[r2SCAN+D4] rhombohedral AlS (R3m), temperature: 500: lattice contribution to the c-axis thermal conductivity at 500 K from Boltzmann transport theory at the r2SCAN level = 1.35 W m⁻¹ K⁻¹
[HSE06 with independent particles, at long wavelengths] tetragonal SrMnPF (P4/nmm): long-wavelength birefringence in the independent-particle approximation with HSE06 bands = 0.272, long-wavelength refractive index (HSE06-IPA) = 2.47
[r²SCAN] Sr2F5 (Ibam): theoretical energy gap = 0.0 eV
[r2SCAN+rVV10] monoclinic Ti5NbC5 (Cm): calculated density = 5.27 g cm⁻³, decomposition energy (negative if stable) = -18 meV per atom, cohesive energy per atom = 7.33 eV/atom, density of states at the Fermi level = 0.31 per eV per atom
[HSE] orthorhombic CaBeO2 (P2_12_12_1): theoretical energy gap = 7.2 eV
[r²SCAN] orthorhombic Hf4ZnN2 (Cmcm): shear modulus = 119 GPa, Young's modulus = 297 GPa
[BSE on r2SCAN] tetragonal LiTl4F5 (I4/m): fluorine K-edge XANES linear dichroic signal = 1.22 Mb, BSE depth of the lowest-energy F K-edge XAS peak below the CBM = -0.1 eV
[Boltzmann equation in r2SCAN+rVV10] zinc-blende BeSe (F-43m): coherence fraction κC/(κP + κC) at 300 K from r2SCAN BTE calculations = 0.35 %, r2SCAN Boltzmann-transport lattice thermal conductivity anisotropy (highest/lowest direction) at 300 K = 1.00, smallest principal value of the lattice thermal conductivity tensor at 300 K from the Boltzmann transport equation with r²SCAN = 105.47 W m⁻¹ K⁻¹, mean phonon Γ/ω at 300 K (r2SCAN BTE) = 0.18 %, r2SCAN BTE lattice thermal conductivity at 300 K, averaged over x, y and z = 105.47 W m⁻¹ K⁻¹